DFT results

* FeCo4Pt3 (space group Immm): HSE06 hybrid DFT theoretical energy gap 0.0 eV